First-principles data

DFT (PBEsol) run on HfZrS2Se2, two-dimensional structure, -1% biaxial strain in its plane finished: ionization potential = 5.71 eV
DFT (PBEsol) run on tungsten ditelluride, two-dimensional structure, +3% uniaxial strain along a shortest lattice vector, other dimensions held finished: ionization potential = 4.81 eV
DFT (LDA) run on GaSe, sheet, +0.5% uniaxial strain along a shortest lattice vector finished: ionization potential = 5.88 eV
optB88-vdW run on PdPtSe2S2, two-dimensional structure finished: ionization potential = 5.39 eV
DFT (PBEsol) run on In8Te2Se5S, two-dimensional structure finished: ionization potential = 5.81 eV
DFT (PBE) run on InB2N3, two-dimensional structure, +1.5% uniaxial strain in its plane, at right angles to a shortest lattice vector finished: ionization potential = 5.20 eV
DFT (LDA) run on SnBiSbS4, two-dimensional structure (remark: doubtful) finished: ionization potential = 6.12 eV
DFT (PBE) run on chromium triiodide, two-dimensional structure, +3% biaxial strain in its plane finished: ionization potential = 5.58 eV